Crystal	Space group	Case	Method	Remark	Result
SrGeF	R-3m	+4.5% shear strain between [1-100] and [11-20]	DFT-PBEsol	-	effective mass of electrons 0.07 m0
Cd3Sn2CaO6	P4mm	-	r2SCAN+D3(BJ)	-	ΔE_f -1.37 eV per atom
Cd2GeSiN4	I-42m	+1.5% biaxial strain in the (001) plane	DFT-PBEsol	-	mean atomic volume 12.5 Å³/atom
Zr4FeNi	I422	-	EAM (force field)	doubtful: it relaxed to a cell whose proportions differ from the given one's by over 8%	mean atomic volume 17.9 Å³/atom
CoZr2Ge	P21/m	+0.5% biaxial strain in the (010) plane	PET-OMat-S (machine-learned potential)	-	strain energy 0.414 meV/atom; mean in-plane normal stress in the tension-positive convention 0.702 GPa
AgYSSe	P21	at 8 GPa	LAK	-	theoretical bandgap energy 1.48 eV
Ga8Si3GeO4	C2	-1.5% biaxial strain in the (100) plane	DFT (r2SCAN)	-	length of lattice vector a 7.208 Å; unit cell dimension b 10.36 Å; lattice parameter c 7.022 Å; D_calc 4.932 g/cm^3; mean distance to the closest neighbouring atom 2.131 Å; minimum distance from Ga to its nearest neighbors 2.053 Å
CaSc2CSn	P4/mmm	-	DFT-PBEsol	-	ΔE_f -0.63 eV per atom